the study of a defect in DD-RSH-CAM (on r2SCAN+rVV10's structures) run on K3BO3 (space group P21/c), interstitial H finished: DD-RSH-CAM donor level of Hi below the conduction band minimum = 2.57 eV, DD-RSH-CAM acceptor transition level of the defect relative to the valence band maximum = 4.92 eV, distance of the deepest charge transition level from the closer band edge, calculated with DD-RSH-CAM = 2.57 eV
the study of a defect in DD-RSH-CAM (on r2SCAN's structures) run on rubidium lithium zinc oxide (RbLiZnO2) (space group C2/m), H_i finished: DD-RSH-CAM donor level of Hi below the conduction band minimum = 1.22 eV, DD-RSH-CAM acceptor transition level of the defect relative to the valence band maximum = 4.50 eV, distance of the deepest charge transition level from the closer band edge, calculated with DD-RSH-CAM = 1.22 eV